DFT results

crystal  space group  system  functional  remark  result
ZrNi5Pt3  Imm2  -  r2SCAN meta-GGA  -  volume per atom 13.4 A^3/atom
BaCa4Zn  P4/mmm  (110) facet, t_film = 5.4 Å  r2SCAN+SOC  doubtful  near-Fermi-level density of states (DOS, window half-width ≈ 0.2 eV) 1.186 states/eV per atom
cubic BaSi2  -  Be substitutional on Si, 12.5% Be-doped  GGA-PBEsol  -  computed energy of the lowest unoccupied state relative to the highest occupied state 0.000 eV
MnNiN2  I-42d  (110) facet, t_film = 9.0 Å  MS-PBEl  -  computed electronic band gap 0.00 eV